At the AM05 level, AuCu3Sc4 (Im-3m) (remark: doubtful: the cell and its end members may not have kept one structure) shows an E_mix (ref. ScAu and ScCu, both Pm-3m) of 5.865 meV atom⁻¹.